| formula | system | functional | remark | result |
|---|---|---|---|---|
| clean NiSi(010) (Pnma setting, b the shortest axis) | O atom (bonded to S, and to Si of the surface) of intact adsorbed SOCl2, areal coverage of 0.89 per square nanometer | r²SCAN on r²SCAN+rVV10 geometries | the thin slab distorts; the surface is metastable, as it has a lower form; at best metastable, as a reacted form is lower | Bader charge of O (ground state) -1.39 e; Bader charge of O (with the core hole, counting its charge) -0.86 e; adsorbate's gain of Bader electrons with the core hole (which overstates the charge transfer) 0.65 |
| monoclinic ZrO2 | Ta on the Zr site, charge +1, atom: O with 1 Ta at 1.94 Å and 2 Zr at 2.15 to 2.23 Å, 1.9 Å from the defect | DFT (r2SCAN) | - | Bader charge of O (ground state) -1.25 e; change in the Bader charge of O (from the perfect crystal) 0.05 e |